{"compound": "Rb₂HOBr (010) surface", "space_group": "P2₁/m", "system": "8.8 Å film", "method": "HISS", "calculated minimum direct band gap [eV]": 5.344}
{"compound": "AgTaO3", "space_group": "P4/mbm", "system": "(100) surface, 11.0 Å film", "method": "DFT-LDA", "calculated minimum direct band gap [eV]": 2.352}
{"compound": "LaS2", "space_group": "Pnma", "system": "(100) surface, 4.0 Å film", "method": "r²SCAN+D3(BJ)-ATM", "remark": "doubtful: the cells may differ in a second way, such as a distortion that only some of them made, so their differences needn't come from the stated change", "calculated minimum direct band gap [eV]": 2.894}
{"compound": "Ga5P3As2", "space_group": "Imm2", "method": "HISS", "calculated minimum direct band gap [eV]": 2.389, "measured": "GaP0.6As0.4 (alloy, F-43m): smallest direct gap 2.16 eV (polycrystal, 1e+17 carriers per cm³, 300 K, electroreflectance)"}
{"compound": "MoSTe", "space_group": "Imm2", "system": "2D form, 2 layers", "method": "HSE06 hybrid DFT", "calculated minimum direct band gap [eV]": 1.596}
{"compound": "CdHg₄ZnS₆ (010) surface", "space_group": "Cm", "system": "18.4 Å film", "method": "HISS", "calculated minimum direct band gap [eV]": 1.814}
{"compound": "LaPTe (010) surface", "space_group": "Pnma", "system": "8.0 Å film", "method": "HSEsol", "calculated minimum direct band gap [eV]": 0.515}
{"compound": "In₂Al₃P₅ (100) surface", "space_group": "C2", "system": "17.8 Å film", "method": "HSE06 hybrid DFT", "calculated minimum direct band gap [eV]": 1.897}
{"compound": "SbSe2", "space_group": "C2/m", "system": "sheet, 1 layer", "method": "rMGGAC", "calculated minimum direct band gap [eV]": 2.358}
{"compound": "Sn₂GeSi (010) surface", "space_group": "Ama2", "system": "12.1 Å film, hydrogen-capped", "method": "SG4", "remark": "doubtful: the gap is so narrow that the bands may be crossed or inverted", "calculated minimum direct band gap [eV]": 0.096}
{"compound": "Ba₅Se₄Te (100) surface", "space_group": "Immm", "system": "9.4 Å film", "method": "GGA-PBEsol", "calculated minimum direct band gap [eV]": 1.729}
{"compound": "Cd3HgS4", "space_group": "Pmn21", "system": "(110) surface, 10.8 Å film", "method": "HSE06 hybrid DFT", "calculated minimum direct band gap [eV]": 2.340}
{"compound": "CdZnS2", "space_group": "Pmn21", "system": "(110) surface, 3.4 Å film", "method": "N12-SX", "calculated minimum direct band gap [eV]": 3.448}
{"compound": "ScCuOS", "space_group": "P4/nmm", "system": "(101) surface, 6.6 Å film", "method": "HISS", "calculated minimum direct band gap [eV]": 3.324}
{"compound": "Mo₃S₂SeTe₃", "space_group": "Cm", "system": "2D form, 2 layers", "method": "r²SCAN+rVV10", "calculated minimum direct band gap [eV]": 0.959}
{"compound": "Cd4HgSe5", "space_group": "R3m", "method": "MGGAC", "calculated minimum direct band gap [eV]": 1.243}